YCuGa3 (space group I4mm); r2SCAN; λ_dip (reflectance): 700 nm; reflectance R(λ_dip): 53 %
Sr2Ga5Ge3 (space group P-4m2, #115); r2SCAN; λ_dip (reflectance): 540 nm; reflectance R(λ_dip): 58 %
BaIn2Bi2 (space group P63/mmc, #194); r2SCAN+rVV10; λ_dip (reflectance): 400 nm; reflectance R(λ_dip): 50 %
TiRh6Ga (space group P4/mmm, #123); r2SCAN; λ_dip (reflectance): 500 nm; reflectance R(λ_dip): 64 %